Calculated properties

Q: What does HSE06-D3(BJ)//r²SCAN+rVV10 give for the etch step (*Si)SiI3 + I(g) → *Si• + SiI4(g) (I• breaking the last Si-Si back bond; once the site has reacted with 2 HI) on H-terminated Si(111) with one H per top-layer Si atom (1.15 nm² supercell) (remark: not checked against measurements; without the halogen atom's spin-orbit coupling)?
A: The adsorption energy before reaction (negative if bound) is -0.68 eV.

Q: What does rev-vdW-DF2//r²SCAN+rVV10 give for the reaction O-AlMe2* + iPrOH → O-AlMe(OiPr)* + CH4 (co-reactant's ligand exchange; following O-H* + AlMe3 → O-AlMe2* + CH4; the grafted Al is bonded to one O and one OH of the surface) on SiO2(101) (α-cristobalite, 4.9 single silanols/nm²) (cell area 1.63 nm²) (remark: not checked against measurements)?
A: The adsorption energy before reaction (negative if bound) is -1.08 eV, the reaction energy (from the separated reactants to the separated products) is -1.12 eV, the reaction energy (from the separated reactants to the separated products, at the best site found) is -2.00 eV, the reaction energy (from the separated reactants to the adsorbed products, before desorption) is -1.36 eV and the desorption energy of the gaseous product is 0.23 eV.

Q: What does rev-vdW-DF2//r²SCAN+rVV10 give for the reaction O-H* + AlMe2(OiPr) → O-AlMe(OiPr)* + CH4 (first ligand exchange) on Ge(100)-(2×1):OH,H with one OH and one H per dimer and the OH groups aligned along one side of the row (1.28 nm² supercell) (remark: not checked against measurements)?
A: The adsorption energy before reaction (negative if bound) is -1.73 eV, the reaction energy (from the separated reactants to the separated products) is -1.94 eV, the reaction energy (from the separated reactants to the separated products, at the best site found) is -2.52 eV, the reaction energy (from the separated reactants to the adsorbed products, before desorption) is -2.07 eV and the desorption energy of the gaseous product is 0.13 eV.